Simulation summary

transition-state theory on HSE06-D3(BJ)//r2SCAN+rVV10 run on a-SiO2 substrate with 4.1 Si-CH3 sites per square nanometre, reaction MoCl5 → MoCl4(CH3)* + Cl* (in which the surface's Si-C bond parts, with what it took from the surface in brackets), 10 Pa gas pressure, 1.45 nm² cell (remark: r2SCAN+rVV10 missed its lab check on sticking probabilities; may include the release of crowding strain; one patch of a glass that a learned potential made; the slab may have a lower form) finished: log10 of the net turnover frequency in s⁻¹ at 150 °C, neglecting competing reactions = -19.1, log10 of the net turnover frequency in s⁻¹ at 250 °C, neglecting competing reactions = -15.7, log10 of the net turnover frequency in s⁻¹ at 350 °C, neglecting competing reactions = -13.4, log10 of the net turnover frequency in s⁻¹ at 450 °C, neglecting competing reactions = -11.7